Rh2GeSi (Pmn21) | r²SCAN | unscreened Drude ħω_p: 2.95 eV | smallest principal Drude plasma energy ħω_p: 1.51 eV | lowest plasmon energy: 20.75 eV | fraction of incident sunlight absorbed by an opaque specimen: 54 % | luminous transmittance T_lum for a 10 nm thin film: 20 % | spectral width of the indefinite-permittivity range: 0.38 eV
Na4ZnCr3O8 (R-3m) | r²SCAN+U | unscreened Drude ħω_p: 0.96 eV | smallest principal Drude plasma energy ħω_p: 0.60 eV | lowest plasmon energy: 9.22 eV | fraction of incident sunlight absorbed by an opaque specimen: 88 % | luminous transmittance T_lum for a 10 nm thin film: 95 % | spectral width of the indefinite-permittivity range: 0.01 eV
Pd3BiP (Imma) | r²SCAN | unscreened Drude ħω_p: 4.34 eV | smallest principal Drude plasma energy ħω_p: 4.09 eV | lowest plasmon energy: 12.75 eV | fraction of incident sunlight absorbed by an opaque specimen: 43 % | luminous transmittance T_lum for a 10 nm thin film: 21 % | spectral width of the indefinite-permittivity range: 0.00 eV
Mo3Ni2Pt4 (C2/m) | r²SCAN | unscreened Drude ħω_p: 3.21 eV | smallest principal Drude plasma energy ħω_p: 3.06 eV | fraction of incident sunlight absorbed by an opaque specimen: 34 % | luminous transmittance T_lum for a 10 nm thin film: 9 % | spectral width of the indefinite-permittivity range: 0.00 eV | mean interband ε″ (800–2500 nm): 62
Y6C2Bi3 (I4/mmm) | r²SCAN+rVV10 | unscreened Drude ħω_p: 1.98 eV | smallest principal Drude plasma energy ħω_p: 0.88 eV | lowest plasmon energy: 14.35 eV | fraction of incident sunlight absorbed by an opaque specimen: 62 % | luminous transmittance T_lum for a 10 nm thin film: 35 % | spectral width of the indefinite-permittivity range: 0.00 eV
MgNiRhSn (F-43m) | r²SCAN | unscreened Drude ħω_p: 5.95 eV | lowest plasmon energy: 15.59 eV | localised surface plasmon Q factor (−ε1/ε2) for 633 nm light: 0.07 | fraction of incident sunlight absorbed by an opaque specimen: 43 % | luminous transmittance T_lum for a 10 nm thin film: 39 % | mean interband ε″ (800–2500 nm): 11
CaAg4Au (F-43m) | r²SCAN | unscreened Drude ħω_p: 5.48 eV | lowest plasmon energy: 9.09 eV | localised surface plasmon Q factor (−ε1/ε2) for 633 nm light: 1.3 | fraction of incident sunlight absorbed by an opaque specimen: 29 % | luminous transmittance T_lum for a 10 nm thin film: 40 % | mean interband ε″ (800–2500 nm): 35
ScPt2Ge (Cmcm) | r²SCAN | unscreened Drude ħω_p: 3.84 eV | smallest principal Drude plasma energy ħω_p: 2.42 eV | lowest plasmon energy: 13.90 eV | fraction of incident sunlight absorbed by an opaque specimen: 50 % | luminous transmittance T_lum for a 10 nm thin film: 21 % | spectral width of the indefinite-permittivity range: 0.34 eV